First-principles data

Compound	Space group	Functional	Remark	Total magnetic moment per atom [Bohr magnetons per atom]
monoclinic CaAl2(PO4)2F2	No. 5	r2SCAN+U	-	0.00
hexagonal SrNi6Ge4	No. 187	r2SCAN meta-GGA	-	0.00
orthorhombic NaPbF3	No. 62	r2SCAN meta-GGA	-	0.00
MnPt5	P4/mmm	r2SCAN meta-GGA	-	0.00
monoclinic CaNb4O8	No. 8	r2SCAN meta-GGA	-	0.00
cubic NaDyCu6O8	No. 200	r2SCAN+U	4f moments left out	0.00
orthorhombic MgAgAs	No. 62	r2SCAN meta-GGA	-	0.00
rhombohedral Bi2GeTe4	No. 160	r2SCAN+rVV10	-	0.00
YHf2Ru3	P4/mmm	r2SCAN meta-GGA	-	0.00
triclinic AgCrF6	No. 2	r2SCAN meta-GGA	-	0.12
orthorhombic Cr5Si	No. 65	r2SCAN meta-GGA	-	0.00
orthorhombic Nd2(CN2)NCl	No. 65	r2SCAN+rVV10	4f moments left out	0.00
cubic TiTa3	No. 225	r2SCAN meta-GGA	-	0.29
tetragonal Cu2BeGeSe4	No. 121	HSE06 hybrid DFT	-	0.00
trigonal Sc2In4O9	No. 165	r2SCAN meta-GGA	-	0.00
tetragonal LaFeRhSi2	No. 119	r2SCAN meta-GGA	-	0.00